PBE+SOC gives cubic rubidium cadmium fluoride in Pm-3m ([001], [110] shear strain component = +1.5%) a strain-induced change in total energy of 0.269 meV atom⁻¹ and a tangential stress of 0.294 GPa.
vdW-DF gives ZrSn4S10 in P-3m1 (+1.6% (0001) biaxial strain) a strain-induced change in total energy of 4.790 meV atom⁻¹ and a mean in-plane normal stress in the tension-positive convention of 1.853 GPa.
PET-OMAD-S (machine-learned potential) gives Zn5S4Se in R3m (-2.25% uniaxial strain along [11-20], other dimensions held) a strain-induced change in total energy of 3.846 meV atom⁻¹ and an applied uniaxial stress (σ > 0 for tension) of -2.809 GPa.
PBE+D3(BJ) predicts that LiCuBr2 in P-4m2 ((001) in-plane biaxial strain of +1.5%, no out-of-plane cell relaxation) has a strain-induced change in total energy of 1.399 meV atom⁻¹ and a mean in-plane normal stress in the tension-positive convention of 0.728 GPa.
PBEsol predicts that Ag3Cu5O4 in Cm (+1.5% (001) biaxial strain) has a strain-induced change in total energy of 0.665 meV atom⁻¹ and a mean in-plane normal stress in the tension-positive convention of 0.525 GPa.
SevenNet-0 (machine-learned potential) gives Li2NbBiO6 in R3 (-1.6% axial strain in the [1-100] direction) a strain-induced change in total energy of 0.877 meV atom⁻¹ and an applied uniaxial stress (σ > 0 for tension) of -1.332 GPa.
SevenNet-0 (machine-learned potential) gives Pb3SnRu2O9 in P4/mmm (+1% (110) biaxial strain) a strain-induced change in total energy of 1.736 meV atom⁻¹ and a mean in-plane normal stress in the tension-positive convention of 2.089 GPa.
MACE-MPA-0 (machine-learned potential) gives Sn2GeSe3 in P-3m1 (-2.25% (0001) biaxial strain) a strain-induced change in total energy of 4.540 meV atom⁻¹ and a mean in-plane normal stress in the tension-positive convention of -1.262 GPa.
Stillinger-Weber (force field) gives ordered HgS0.6Se0.2Te0.2 in R3m ((0001) in-plane biaxial strain of -4.5%, no out-of-plane cell relaxation) a strain-induced change in total energy of 49.97 meV atom⁻¹ and a mean in-plane normal stress in the tension-positive convention of -7.372 GPa.
r2SCAN predicts that zinc orthostannate (Zn2SnO4) in Pbam ((001) in-plane biaxial strain of +1%, no out-of-plane cell relaxation) has a strain-induced change in total energy of 2.471 meV atom⁻¹ and a mean in-plane normal stress in the tension-positive convention of 3.619 GPa.
SevenNet-0 (machine-learned potential) predicts that Na6BiSbO8 in P2 ((100) in-plane biaxial strain of -4.5%, no out-of-plane cell relaxation) has a strain-induced change in total energy of 27.52 meV atom⁻¹ and a mean in-plane normal stress in the tension-positive convention of -8.277 GPa.
PBE predicts that ordered InGa0.5Al0.5Se3 in R3 (+3% [0001] uniaxial strain, lateral dimensions fixed) has a strain-induced change in total energy of 6.231 meV atom⁻¹ and an applied uniaxial stress (σ > 0 for tension) of 2.759 GPa.
PBEsol predicts that ordered Cd0.4Hg0.4Zn0.2Te in R3m (+0.75% (0001) biaxial strain) has a strain-induced change in total energy of 0.851 meV atom⁻¹ and a mean in-plane normal stress in the tension-positive convention of 0.547 GPa.
SevenNet-0 (machine-learned potential) gives zincblende zinc selenide in F-43m (-1% (111) biaxial strain) a strain-induced change in total energy of 1.673 meV atom⁻¹ and a mean in-plane normal stress in the tension-positive convention of -1.145 GPa.
SevenNet-0 (machine-learned potential) predicts that GdZnTl in P63/mmc (-0.8% (0001) biaxial strain) has a strain-induced change in total energy of 0.675 meV atom⁻¹ and a mean in-plane normal stress in the tension-positive convention of -0.566 GPa.
PET-OMat-S (machine-learned potential) predicts that CuSnZn2O4 in C2/m ((001) in-plane biaxial strain of +1.5%, no out-of-plane cell relaxation) has a strain-induced change in total energy of 3.159 meV atom⁻¹ and a mean in-plane normal stress in the tension-positive convention of 2.421 GPa.
PET-MAD-S 1.6 (machine-learned potential) predicts that AlTaO4 in I-4m2 (-2% biaxial strain in the (001) plane) has a strain-induced change in total energy of 11.33 meV atom⁻¹ and a mean in-plane normal stress in the tension-positive convention of -7.983 GPa.
PBE gives SrTiO3 in Amm2 (-1.5% uniaxial strain along [001]) a strain-induced change in total energy of 1.843 meV atom⁻¹ and an applied uniaxial stress (σ > 0 for tension) of -3.114 GPa.
PBE predicts that ordered Mg0.5Zn0.5SiN2 in Pc ((001) in-plane biaxial strain of +2%, no out-of-plane cell relaxation) (remark: doubtful) has a strain-induced change in total energy of 10.82 meV atom⁻¹.
PBE gives ordered Ga0.5Al0.5P0.5Sb0.5 in R3m (+1% (0001) biaxial strain) a strain-induced change in total energy of 2.020 meV atom⁻¹ and a mean in-plane normal stress in the tension-positive convention of 1.334 GPa.
PET-MAD-S 1.6 (machine-learned potential) predicts that Ba2SnTiO6 in Amm2 (+0.5% biaxial strain in the (001) plane) has a strain-induced change in total energy of 0.671 meV atom⁻¹ and a mean in-plane normal stress in the tension-positive convention of 1.572 GPa.
MACE-MPA-0 (machine-learned potential) predicts that ordered Sr0.5Ca0.5TiO3 in P4mm (+3.6% (001) biaxial strain) has a strain-induced change in total energy of 26.42 meV atom⁻¹ and a mean in-plane normal stress in the tension-positive convention of 9.591 GPa.
CHGNet 0.3.0 (machine-learned potential) predicts that B20 NiSi in P213 (+1.2% biaxial strain in the (001) plane) has a strain-induced change in total energy of 1.196 meV atom⁻¹ and a mean in-plane normal stress in the tension-positive convention of 1.124 GPa.
PET-MAD-S 1.6 (machine-learned potential) gives Ti5Se4 in I4/m (-1.5% (001) biaxial strain) a strain-induced change in total energy of 4.892 meV atom⁻¹ and a mean in-plane normal stress in the tension-positive convention of -2.955 GPa.
PET-OMat-S (machine-learned potential) gives Al3As2Sb in P3m1 ((10-10) in-plane biaxial strain of +1.5%, no out-of-plane cell relaxation) a strain-induced change in total energy of 5.135 meV atom⁻¹ and a mean in-plane normal stress in the tension-positive convention of 2.058 GPa.
PBEsol gives perovskite lanthanum scandate (+3% axial strain in the [100] direction) a strain-induced change in total energy of 6.684 meV atom⁻¹ and an applied uniaxial stress (σ > 0 for tension) of 5.506 GPa.
PBE+D3(BJ) predicts that ordered W0.75Mo0.25S2 in P-6m2 ((0001) in-plane biaxial strain of -2.25%, no out-of-plane cell relaxation) has a strain-induced change in total energy of 17.33 meV atom⁻¹ and a mean in-plane normal stress in the tension-positive convention of -7.431 GPa.
PET-OMAD-S (machine-learned potential) predicts that 8H-zinc sulfide ((0001) in-plane biaxial strain of +1.6%, no out-of-plane cell relaxation) has a strain-induced change in total energy of 5.409 meV atom⁻¹ and a mean in-plane normal stress in the tension-positive convention of 2.723 GPa.
PET-MAD-S 1.6 (machine-learned potential) gives Y2Sc3N5 in C2/m (-0.75% (001) biaxial strain) a strain-induced change in total energy of 1.776 meV atom⁻¹ and a mean in-plane normal stress in the tension-positive convention of -3.049 GPa.
PET-OMAD-S (machine-learned potential) predicts that a two-dimensional (2D) nanosheet of iron selenide (FeSe) (under an in-plane biaxial strain of +2%) has a strain-induced change in total energy of 7.299 meV atom⁻¹ and an average in-plane stress σ_2D (+ tensile, − compressive) of 1.700 N/m.
r2SCAN gives rhombohedral aluminum carbide in R-3m ((0001) in-plane biaxial strain of +3%, no out-of-plane cell relaxation) a strain-induced change in total energy of 27.50 meV atom⁻¹ and a mean in-plane normal stress in the tension-positive convention of 12.12 GPa.
PBE gives ordered Sn0.25Ge0.25Si0.5O2 in C2 (+1.2% (100) biaxial strain) a strain-induced change in total energy of 0.224 meV atom⁻¹ and a mean in-plane normal stress in the tension-positive convention of 0.463 GPa.